DFT results

Q: What does HSE06 on r²SCAN geometries give for a Zn atom (bonded to 4 O; 3.49 Å from the defect) at an O vacancy (charge 0; the missing O was bonded to 2 Ga and 1 Zn; nearest metals Zn at 1.5 Å, Ga at 1.6 Å, Ga at 2.3 Å, Ga at 2.5 Å and Ga at 3.4 Å) in amorphous multicomponent oxide with In, Ga and Zn cations in a mole ratio of 2:1:1 (remark: such values missed their lab check; a learned potential made the glass; the sign means little, as η is near 1)?
A: The ⁶⁷Zn C_Q is 6.0 MHz.

Q: What does LAK on r²SCAN geometries give for a Zn atom (bonded to 4 O at 1.91 to 2.06 Å) in amorphous In-Ga-Zn oxide (In:Ga:Zn = 1:1:2) (defect-free, quenched sample 1) (remark: such values missed their lab check; a learned potential made the glass)?
A: The ⁶⁷Zn C_Q is 22.0 MHz.

Q: What does HSE06 on r²SCAN geometries give for a Zn atom (bonded to 4 O; 2.88 Å from the defect) at interstitial H (charge -1; as H on metal; nearest metals Ga at 1.6 Å, Ga at 2.5 Å, Zn at 2.8 Å, Zn at 2.9 Å and Zn at 3.4 Å) in amorphous multicomponent oxide with In, Ga and Zn cations in a mole ratio of 1:3:2 (remark: such values missed their lab check; a learned potential made the glass; usually not the lowest form at this charge; includes a lasting rearrangement of the glass)?
A: The ⁶⁷Zn C_Q is 27.8 MHz.

Task: estimate the LAK on r²SCAN geometries result for a Zn atom (bonded to 4 O; 3.63 Å from the defect) at an O vacancy (charge +2; the missing O was bonded to 2 In and 1 Zn; nearest metals In at 2.3 Å, In at 2.4 Å, Zn at 2.8 Å, In at 2.8 Å and In at 3.1 Å) in amorphous multicomponent oxide with In, Ga and Zn cations in a mole ratio of 2:1:2 (remark: such values missed their lab check; a learned potential made the glass; the sign means little, as η is near 1).
Answer: ⁶⁷Zn C_Q 25.8 MHz

Task: estimate the DFT-r2SCAN result for a Zn atom (bonded to 4 O; 3.59 Å from the defect) at an O vacancy (charge +2; the missing O was bonded to 4 Zn; nearest metals Zn at 2.4 Å, Zn at 2.5 Å, Zn at 2.6 Å, Zn at 2.6 Å and Zn at 3.3 Å) in amorphous indium zinc oxide with an atomic In:Zn ratio of 1:3 (remark: such values missed their lab check; a learned potential made the glass; includes a lasting rearrangement of the glass).
Answer: ⁶⁷Zn C_Q -26.8 MHz and EFG asymmetry parameter η 0.58

Q: What does DFT-r2SCAN give for a Zn atom (bonded to 4 O; 2.31 Å from the defect) at interstitial H (charge +1; as a hydroxyl; nearest metals Zn at 2.2 Å, Zn at 2.3 Å, In at 2.4 Å, Zn at 2.8 Å and In at 2.9 Å) in amorphous indium zinc oxide with an atomic In:Zn ratio of 1:1 (remark: such values missed their lab check; a learned potential made the glass)?
A: The ⁶⁷Zn C_Q is 21.8 MHz and the EFG asymmetry parameter η is 0.22.

Q: What does DFT-r2SCAN give for a Zn atom (bonded to 4 O; 2.51 Å from the defect) at interstitial H (charge -1; as a hydroxyl; nearest metals Zn at 2.4 Å, Zn at 2.5 Å, Ga at 2.5 Å, Zn at 2.9 Å and Zn at 3.1 Å) in amorphous InGaZnO4 quenched at 270 K/ps (remark: such values missed their lab check; a learned potential made the glass; metals trap two of the electrons, and in HSE06 such forms are almost never as stable as charge +1)?
A: The ⁶⁷Zn C_Q is 20.2 MHz and the EFG asymmetry parameter η is 0.63.

Q: What does LAK on r²SCAN geometries give for a Zn atom (bonded to 4 O at 1.88 to 2.12 Å) in amorphous Ga-Zn oxide (Ga:Zn = 1:5) (defect-free, quenched sample 2) (remark: such values missed their lab check; a learned potential made the glass; the sign means little, as η is near 1)?
A: The ⁶⁷Zn C_Q is -32.1 MHz.

Q: What does LAK on r²SCAN geometries give for a Zn atom (bonded to 4 O; 2.42 Å from the defect) at interstitial H (charge -1; as a hydroxyl; nearest metals Zn at 2.4 Å, Ga at 2.4 Å, Zn at 2.4 Å, Zn at 2.7 Å and Zn at 2.7 Å) in amorphous gallium zinc oxide with an atomic Ga:Zn ratio of 1:2 (remark: such values missed their lab check; a learned potential made the glass; metals trap two of the electrons, and in HSE06 such forms are almost never as stable as charge +1)?
A: The ⁶⁷Zn C_Q is -12.3 MHz.

Task: estimate the LAK on r²SCAN geometries result for a Zn atom (bonded to 3 O; 3.98 Å from the defect) at interstitial H (charge -1; as a hydroxyl; nearest metals Zn at 2.4 Å, Ga at 2.5 Å, Zn at 2.6 Å, Ga at 2.7 Å and Zn at 2.7 Å) in amorphous In-Ga-Zn oxide (In:Ga:Zn = 1:2:1) (remark: such values missed their lab check; a learned potential made the glass; it may ionize in a larger cell; metals trap two of the electrons, and in HSE06 such forms are almost never as stable as charge +1).
Answer: ⁶⁷Zn C_Q 51.7 MHz

Task: estimate the DFT-r2SCAN result for a Zn atom (bonded to 4 O; 2.73 Å from the defect) at interstitial H (charge +1; as a hydroxyl; nearest metals Zn at 2.5 Å, Zn at 2.7 Å, Ga at 2.8 Å, In at 2.8 Å and In at 2.9 Å) in amorphous multicomponent oxide with In, Ga and Zn cations in a mole ratio of 2:2:1 (remark: such values missed their lab check; a learned potential made the glass).
Answer: ⁶⁷Zn C_Q 11.3 MHz and EFG asymmetry parameter η 0.68

Q: What does DFT-r2SCAN give for a Zn atom (bonded to 4 O; 3.57 Å from the defect) at an O vacancy holding one H (charge +1; as H on metal; the missing O was bonded to 1 In and 3 Zn; nearest metals Zn at 1.6 Å, Zn at 2.3 Å, In at 2.3 Å, Zn at 2.9 Å and Zn at 3.6 Å) in amorphous In-Zn oxide (In:Zn = 1:2) (remark: such values missed their lab check; a learned potential made the glass; includes a lasting rearrangement of the glass)?
A: The ⁶⁷Zn C_Q is 24.0 MHz and the EFG asymmetry parameter η is 0.38.

Task: estimate the LAK on r²SCAN geometries result for a Zn atom (bonded to 4 O at 1.94 to 2.00 Å) in amorphous multicomponent oxide with In, Ga and Zn cations in a mole ratio of 4:2:3 (defect-free, quenched sample 5) (remark: such values missed their lab check; a learned potential made the glass).
Answer: ⁶⁷Zn C_Q -15.5 MHz

Task: estimate the DFT-r2SCAN result for a Zn atom (bonded to 4 O; 3.78 Å from the defect) at an O vacancy (charge +2; the missing O was bonded to 1 Ga and 3 Zn; nearest metals Zn at 2.2 Å, Zn at 2.4 Å, Ga at 2.4 Å, Zn at 2.6 Å and Ga at 3.1 Å) in amorphous multicomponent oxide with In, Ga and Zn cations in a mole ratio of 1:1:4 (remark: such values missed their lab check; a learned potential made the glass).
Answer: ⁶⁷Zn C_Q -5.8 MHz and EFG asymmetry parameter η 0.86

Q: What does LAK on r²SCAN geometries give for a Zn atom (bonded to 5 O at 1.98 to 2.35 Å) in amorphous multicomponent oxide with In, Ga and Zn cations in a mole ratio of 1:3:6 (defect-free, quenched sample 3) (remark: such values missed their lab check; a learned potential made the glass)?
A: The ⁶⁷Zn C_Q is 30.0 MHz.

Task: estimate the HSE06 on r²SCAN geometries result for a Zn atom (bonded to 5 O; to 4 O without the defect; 3.53 Å from the defect) at interstitial H (charge -1; as a hydroxyl; nearest metals In at 2.4 Å, In at 2.5 Å, Ga at 2.6 Å, Zn at 2.7 Å and Zn at 2.8 Å) in amorphous multicomponent oxide with In, Ga and Zn cations in a mole ratio of 3:1:2 (remark: such values missed their lab check; a learned potential made the glass; metals trap two of the electrons, and in HSE06 such forms are almost never as stable as charge +1).
Answer: ⁶⁷Zn C_Q 9.6 MHz